Calculated properties

RbLiWS4 (space group P21/m)
functional: HSE06
theoretical minimum direct band gap: 2.44 eV
theoretical band gap in the presence of spin-orbit coupling: 2.41 eV
theoretical direct gap E<sub>g</sub>,dir with spin-orbit coupling included: 2.43 eV